Simulation summary

Calculations on Ir5CuAl4 (P4/mmm) with SevenNet-0 (machine-learned potential) yield an elastic constant C44 of 69.79 GPa, a Poisson's ratio (Hill average) of 0.428, a longitudinal speed of sound in a polycrystal of 4.726 km/s, a transverse speed of sound in a polycrystal of 1.674 km/s and an elastic Debye temperature of 236.7 K.